DFT results

compound & case & functional & remark & isotropic hyperfine constant a of yttrium-89 [MHz] & A_dip(⁸⁹Y) (A∥ = A_iso + 2A_dip) [MHz] \\
\hline
cubic yttrium oxide & defect pair of a N-for-O substitution and a N-for-O substitution, charge -1, spin 1/2, about C2 symmetry, nucleus: Y with 2 N at 2.25 to 2.26 Å and 4 O at 2.30 to 2.35 Å, 2.25 Å from the atom with the most spin & r2SCAN on HSE06 geometries & this charge is never the stable one; the isotropic part lacks core polarization & 11.2 & 0.18 \\